DFT results

According to r²SCAN+rVV10, Bi2CrSe4Cl (space group C2/m) has a hole density of states mass of 0.71 m_e, an effective density of valence states at 300 K of 1.5e+19 per cm³ and a distance to the next valence band of its spin of 0.25 eV.
At the r²SCAN+rVV10 level, Cd5GeCl12 (space group C2/m) shows a hole density of states mass of 8.4 m_e, an effective density of valence states at 300 K of 6.1e+20 per cm³ and a distance to the next valence band of 1.04 eV.
According to r²SCAN+rVV10, Ge2SeS (space group P21/m) has a hole density of states mass of 1.3 m_e, an effective density of valence states at 300 K of 3.7e+19 per cm³ and a distance to the next valence band of 0.43 eV.
According to r²SCAN+rVV10, C6H8CdClO3P (space group C2/c) has a hole density of states mass of 10 m_e, an effective density of valence states at 300 K of 8e+20 per cm³ and a distance to the next valence band of 0.00 eV.
According to r²SCAN+rVV10, MoO2ICl (space group Cc) has a hole density of states mass of 6.8 m_e, an effective density of valence states at 300 K of 4.4e+20 per cm³ and a distance to the next valence band of 0.01 eV.
According to r²SCAN+U+rVV10, Co9FeO20 (space group P-1) has a hole density of states mass of 9.3 m_e, an effective density of valence states at 300 K of 7.1e+20 per cm³ and a distance to the next valence band of its spin of 0.40 eV.
At the r²SCAN+rVV10 level, HfTeS4 (space group C2/m) shows a hole density of states mass of 0.37 m_e, an effective density of valence states at 300 K of 5.7e+18 per cm³ and a distance to the next valence band of 1.03 eV.
At the r²SCAN+rVV10 level, CeIBr3 (space group C2/m) shows a hole density of states mass of 13 m_e, an effective density of valence states at 300 K of 1.1e+21 per cm³ and a distance to the next valence band of 0.00 eV.
According to r²SCAN+U+rVV10, V2O2IBr (space group Pmm2) has a hole density of states mass of 1.9 m_e, an effective density of valence states at 300 K of 6.7e+19 per cm³ and a distance to the next valence band of its spin of 0.51 eV.
At the r²SCAN+rVV10 level, RbB5O6(OH)4·2H2O (space group Aea2) shows a hole density of states mass of 10 m_e, an effective density of valence states at 300 K of 8.5e+20 per cm³ and a distance to the next valence band of 0.00 eV.
At the r²SCAN+rVV10 level, Pb2(HF2)F3 (space group Cmcm) shows a hole density of states mass of 3.1 m_e, an effective density of valence states at 300 K of 1.4e+20 per cm³ and a distance to the next valence band of 0.22 eV.
At the r²SCAN+rVV10 level, ReTe2 (space group P-1) shows a hole density of states mass of 1.5 m_e, an effective density of valence states at 300 K of 4.6e+19 per cm³ and a distance to the next valence band of 0.28 eV.
At the r²SCAN+rVV10 level, CuSe2Cl (space group P21/c) shows a hole density of states mass of 3.3 m_e, an effective density of valence states at 300 K of 1.5e+20 per cm³ and a distance to the next valence band of 0.00 eV.
At the r²SCAN+rVV10 level, C2H5LiS (space group P21/c) shows a hole density of states mass of 10 m_e, an effective density of valence states at 300 K of 8.4e+20 per cm³ and a distance to the next valence band of 0.00 eV.
According to r²SCAN+rVV10, SnOF2 (space group Pca21) has a hole density of states mass of 8.5 m_e, an effective density of valence states at 300 K of 6.2e+20 per cm³ and a distance to the next valence band of 0.05 eV.
At the r²SCAN+rVV10 level, ScPS4 (space group P21/c) shows a hole density of states mass of 2.2 m_e, an effective density of valence states at 300 K of 8e+19 per cm³ and a distance to the next valence band of 0.11 eV.